Q: What does ωB97M-V//PBE0-D3(BJ) give for gaseous VBr2?
A: The energy of the broken-symmetry doublet relative to the quartet is 78.1 kJ/mol.

Q: What does ωB97M-V//PBE0-D3(BJ) give for gaseous CoCl2(NHMe2)?
A: The energy of the broken-symmetry doublet relative to the quartet is 70.8 kJ/mol.

Task: estimate the PBE0-D3(BJ) result for gaseous WOCl.
Answer: energy of the broken-symmetry doublet relative to the quartet 54.4 kJ/mol

Task: estimate the PBE0-D3(BJ) result for gaseous TaCl2 (remark: a ground state's spin is unsure).
Answer: energy of the broken-symmetry doublet relative to the quartet 25.8 kJ/mol